DFT results

We ran AMSET without the carriers' screening of phonons (r2SCAN's bands fitted to HSE06's, with spin-orbit coupling) on hexagonal antiperovskite Ba₃BiN and found that its Fröhlich scattering fraction for holes in the impurity-free crystal at 300 K is 99 %, its best-to-worst-axis S²σ ratio at 300 K from AMSET, at the hole concentration that maximises the best-axis S²σ is 1.7, its AMSET best-axis power factor S²σ at optimal hole doping at 300 K is 4.1 μW/(cm K²), its p-type conductivity at p = 10¹⁹ cm⁻³ and 300 K (AMSET) is 110 S/cm and its μh (p = 10¹⁹ cm⁻³, 300 K, AMSET) is 68 cm² V⁻¹ s⁻¹.